{"formula": "orthorhombic Ge2CSe6", "sg": "C222", "case": "under 4.5 GPa pressure", "xc": "DFT-PBE", "unit-cell parameter a [Å]": 6.002, "lattice constant b [Å]": 12.04, "lattice constant c [Å]": 6.868, "ρ [g/cc]": 4.224, "avg. NN distance r_NN [Å]": 2.155, "minimum first-shell distance around C [Å]": 1.979}
{"formula": "magnesium metasilicate ilmenite", "case": "+3% isotropic strain within the (0001) plane", "xc": "BLYP", "strain energy [meV atom⁻¹]": 25.28, "average in-plane normal stress (+ tensile, − compressive) [GPa]": 13.96}
{"formula": "ordered InSe0.5S0.5", "case": "two-dimensional crystal", "xc": "DFT (LDA)", "remark": "doubtful", "CBM depth below vacuum [eV]": 4.7}
{"formula": "tetragonal ordered Sc0.5In0.5N", "sg": "P4/mmm", "case": "ε = +1% along [110], all other strain components zero", "xc": "DFT (LDA)", "softest optical mode frequency at q = 0 (negative if unstable) [1/cm]": 141.0}
{"formula": "orthorhombic Ag12Sn3Sb", "sg": "Pmm2", "case": "uniaxially strained by -1.5% along [100]", "xc": "DFT-r2SCAN", "cell volume per atom [Å³/atom]": 19}
{"formula": "trigonal ordered MoS1.25Se0.75", "sg": "P3m1", "case": "+1% isotropic strain within the (0001) plane", "xc": "PBE+D3(BJ)", "softest optical mode frequency at q = 0 (negative if unstable) [1/cm]": 20.96}
{"formula": "tetragonal ordered CaZr0.5Ti0.5O3", "sg": "P4/mmm", "xc": "DFT-PBEsol", "cell volume per atom [Å³/atom]": 13}
{"formula": "CoCl2", "case": "sheet", "xc": "HSE03", "net magnetization [μB/atom]": 1.0}
{"formula": "Pb4SSeTe2", "sg": "R3m", "case": "+2% biaxial strain in the (0001) plane", "xc": "SevenNet-0 (machine-learned potential)", "cell volume per atom [Å³/atom]": 32}
{"formula": "orthorhombic Ge2ZrSiO6", "sg": "Pmm2", "xc": "DFT-r2SCAN", "hole effective mass (harmonic mean over directions) [m_0]": 0.600}
{"formula": "tetragonal Mo2Ag2Cu", "sg": "I4mm", "xc": "DFT-PBE", "unit-cell parameter a [Å]": 2.697, "lattice constant c [Å]": 21.43, "ρ [g/cc]": 10.04, "avg. NN distance r_NN [Å]": 2.692, "minimum first-shell distance around Cu [Å]": 2.685, "maximum distance from Cu to its first-shell neighbors [Å]": 2.774}
{"formula": "Ba3Zr3In2C2", "sg": "P-4m2", "xc": "rev-vdW-DF2", "formation energy from the elements [eV atom⁻¹]": 0.1}
{"formula": "tetragonal AgBi2", "sg": "I4/mmm", "case": "using the AgIn2 cell parameters", "xc": "revPBE", "calculated energy band gap [eV]": 0.0, "measured": "unstrained AgBi2 (phase not stated): band gap 0 eV (a metal, no gap)"}
{"formula": "TiNbO4", "sg": "Pmn21", "xc": "DFT-PBE", "remark": "doubtful", "electronic density of states near the Fermi level (within about 0.4 eV) [states/eV per atom]": 0.443}
{"formula": "BiSb3Te6", "case": "two-dimensional crystal", "xc": "LAK", "calculated minimum direct energy gap [eV]": 0.985}
{"formula": "orthorhombic GeTi3O8", "sg": "Immm", "xc": "WC", "CBM effective mass [m_0]": 0.76}
{"formula": "orthorhombic TiTa2Al9", "sg": "Fmmm", "case": "+0.5% isotropic strain within the (001) plane", "xc": "DFT-PBEsol", "unit-cell parameter a [Å]": 5.433, "lattice constant b [Å]": 8.575, "lattice constant c [Å]": 16.19, "ρ [g/cc]": 5.746, "avg. NN distance r_NN [Å]": 2.692, "minimum first-shell distance around Ti [Å]": 2.671}
{"formula": "monoclinic hafnium(IV) oxide", "xc": "DFT-PBEsol", "softest optical mode frequency at q = 0 (negative if unstable) [1/cm]": 118.2, "mean electronic dielectric constant ε_∞": 4.892, "measured": "HfO2 (phase not stated): electronic permittivity 4 (from refractive index squared)"}
{"formula": "CrVCN", "sg": "Cm", "xc": "DFT-PBE", "remark": "not the ground state", "electronic density of states near the Fermi level (within about 0.4 eV) [states/eV per atom]": 0.755, "largest atomic spin magnetic moment [μ_B]": 1.454}
{"formula": "rhombohedral ordered CdS0.2Se0.8", "sg": "R3m", "case": "+2% isotropic strain within the (001) plane", "xc": "DFT-HSE06", "calculated energy band gap [eV]": 1.5}
{"formula": "rhombohedral ordered Zr0.75Ti0.25Zn2", "sg": "R3m", "case": "uniaxially strained by +0.75% along [0001]", "xc": "DFT-r2SCAN", "electronic density of states near the Fermi level (within about 0.4 eV) [states/eV per atom]": 0.968, "strain energy [meV atom⁻¹]": 0.355, "applied uniaxial stress (σ > 0 for tension) [GPa]": 1.128}
{"formula": "orthorhombic TiCoIrAl", "sg": "Pmmm", "case": "-2% isotropic strain within the (010) plane", "xc": "SevenNet-l3i5 (machine-learned potential)", "strain energy [meV atom⁻¹]": 11.10, "average in-plane normal stress (+ tensile, − compressive) [GPa]": -6.906}
{"formula": "hexagonal InScO2", "sg": "P63/mmc", "xc": "DFT-PBEsol", "remark": "doubtful: the k-mesh, or the interpolation on it, may be too coarse", "softest optical mode frequency at q = 0 (negative if unstable) [1/cm]": -116.2}
{"formula": "ScCdInO4", "sg": "R3m", "xc": "DFT-HSE06", "calculated minimum direct energy gap [eV]": 2.712}